Calculated properties

We ran DFT (LDA) on Ga1 In3 Se1 Te3 [Pm] (remark: doubtful: it includes the strain energy of another functional's geometry) and found that its enthalpy of mixing ΔH_mix from the R3m end members In3GaSe4 and In3GaTe4 is 15.60 meV per atom.